Simulation summary

ZnInGaO₄ (indium gallium zinc oxide) (space group R3m), zinc-site germanium (Ge_Zn), ordered approximant, net defect charge +2 e, 1×10²⁶ defects/m³, e-ph scattering omitted; PBEsol (partly with r2SCAN force constants) + T-matrix and Boltzmann transport (remark: the same calculation in r2SCAN missed its lab check on dopants that give free carriers; the defect's scattering is probably a little low; the real, disordered material conducts heat much less well); avg. phonon-defect relaxation rate 1/τ_def (f = 1 THz) 0.46 ns⁻¹; avg. phonon-defect relaxation rate 1/τ_def (f = 1.5 THz) 3.8 ns⁻¹